DFT results

r²SCAN+rVV10 with HSE06 band edges gives monoclinic CuAl (001) on top of tetragonal BaWO4 (001) (remark: this method failed a lab check: a barrier's change between two metals on one substrate) an electron barrier of 0.978 eV and a hole barrier of 5.24 eV.
r²SCAN+rVV10 with HSE06 band edges gives hexagonal Cr2AlC (0001) on top of orthorhombic SrCaSi (001) (remark: this method failed a lab check: a barrier's change between two metals on one substrate) an electron barrier of 0.551 eV and a hole barrier of 0.291 eV.